tetragonal MgPd3Au12 in P4/mmm
functional: r²SCAN
Pd 4d partial density of states at the Fermi level per eV per Pd atom: 0.24
Au 5d partial density of states at the Fermi level per eV per Au atom: 0.12